Calculations on monoclinic N$_{2}$OSiTi [Cc] (+2.4% equibiaxial strain in (001)) with PBEsol yield a longest Si–neighbour distance in the first coordination sphere of 1.756 angstrom and a (001) out-of-plane strain of -2.216 %.